DFT results

YGa6 (space group P4/nbm) was studied in r2SCAN+rVV10, where its ΔEf equals -0.36 eV/atom. Nb5Te2 (space group I4/mmm) was studied in r2SCAN+rVV10, where its ΔEf equals -0.28 eV/atom. Within DFT-r2SCAN, monoclinic LiBeN (space group #14) is found to have a ΔEf of -1.00 eV/atom. Within DFT-r2SCAN, Y30Zr6N36Cl (space group P1) (no spin) is found to have a ΔEf of -1.88 eV/atom. Within DFT-r2SCAN, Cu3N (space group Pm-3m) is found to have a ΔEf of 0.24 eV/atom. When it is measured, the formation enthalpy is 74.4 kJ/mol (D0_9, 298.15 K). Within DFT-r2SCAN, HfZrCo4B4 (space group P4/mmm) is found to have a ΔEf of -0.62 eV/atom. Within r2SCAN+D4, monoclinic Zn8AsP7Se8S16 (space group #8) is found to have a ΔEf of -0.46 eV/atom. K2Fe4O7 (space group P-31m) was studied in r2SCAN+U, where its ΔEf equals -1.77 eV/atom.